Computed values

tetragonal SnLi2MgTe4 in I-4, no. 82, at 1 GPa / DFT (PBEsol) / atomic volume: 31.0 A^3/atom
rhombohedral BiNa2CsBr6 in R3, no. 146, -2.4% biaxial strain in the (0001) plane / r2SCAN meta-GGA / E_strain: 3.554 meV/atom / average in-plane normal stress (+ tensile, − compressive): -0.698 GPa
BaPtO3 in C2/m / r2SCAN meta-GGA / atomic volume: 15.4 A^3/atom
tetragonal ZnCaSr in P4/nmm, no. 129 / HSE06 hybrid DFT / atomic volume: 36.3 A^3/atom
tetragonal GaCoMn2 in P4mm, no. 99 / DFT (PBEsol) (remark: doubtful) / density of states N(E) averaged over approximately E_F ± 0.2 eV: 0.461 states/eV per atom / Fermi velocity averaged over the Fermi surface: 1.920 10⁵ m/s / spin polarization near E_F: 73.11 % / modulus of rigidity (Hill average): 99.57 GPa / Young's modulus (Voigt–Reuss–Hill average): 253.4 GPa / C11: 255.2 GPa
BaTe in Pm-3m, -1.5% biaxial strain in the (001) plane, other dimensions held / PET-OMAD-S (machine-learned potential) / E_strain: 4.723 meV/atom / average in-plane normal stress (+ tensile, − compressive): -1.421 GPa
tetragonal SnPb2BaTe4 in P4/mmm, no. 123 / HSE06 hybrid DFT / theoretical band-gap energy: 1.03 eV
rhombohedral IrAgS2 in R-3m, no. 166 / DFT (PBEsol) / effective mass of electrons: 0.31 mₑ
cubic BaAsO3 in Fm-3m, no. 225 / DFT (PBEsol) / S-wave velocity of the polycrystalline material: 3.479 km s⁻¹ / θ_D^el: 491.4 K
NbWMo4 in P3m1 / DFT (PBEsol) / K_0: 271 GPa
orthorhombic AlGa3As2P2 in Pmm2, no. 25 / M06 / theoretical minimum vertical band gap: 2.609 eV
Ti2Ni2GeSi in R3m, on the lattice of Ti2Pt2GeSi / r2SCAN+rVV10 / theoretical band-gap energy: 0.64 eV